Computed values

formula	symmetry	system	theory	remark	highest optical phonon frequency at Γ [cm^-1]
Zn2ZrO4	Imma	-	r²SCAN	without LO-TO splitting	668
monoclinic Nb2 O8 Sr1 Ti1	C2/m	-	HSE12s	without LO-TO splitting	966
SrPd2Zn	R-3m	-	HSE06	without LO-TO splitting	195
Pb3InO	Pm-3m	-	HSE06	without LO-TO splitting	73
orthorhombic Ta1 Ti1 W1	Imma	-	PET-OMat-S (machine-learned potential)	without LO-TO splitting	414
orthorhombic Cd1 Hg3 S1 Te3	Amm2	+1.6% biaxial strain in the (001) plane	PBEsol	without LO-TO splitting	218
Ni2Co3Pd	P-6m2	-1.5% biaxial strain in the (11-20) plane, other dimensions held	PET-OMat-S (machine-learned potential)	without LO-TO splitting	305
trigonal Be1 K1 Li1 Te2	P3m1	-	LDA+U	without LO-TO splitting	472
orthorhombic H1 Li1 Te1	Ama2	-	HSE06	without LO-TO splitting	2108
monoclinic As2 Ga1 In1	Cm	on the lattice of InGaSb2	r²SCAN	without LO-TO splitting	188
monoclinic F2 K1 O2	C2/m	-	HSE06	without LO-TO splitting	1795
Hg2Br3I	Cm	at 2 GPa	LDA	doubtful; without LO-TO splitting	156
FrFeF6	R-3	on the lattice of FrOsF6	HSE06	without LO-TO splitting	681
tetragonal Pd2 Si4 Ta1 V1	P4/mmm	-	N12	without LO-TO splitting	340
tetragonal Nb1 O6 Pb2 Sc1	P4/mmm	-	PBEsol	without LO-TO splitting	744
orthorhombic Co6 Ge1 Si2 Zn3	Cmmm	-2% biaxial strain in the (001) plane	r²SCAN	without LO-TO splitting	393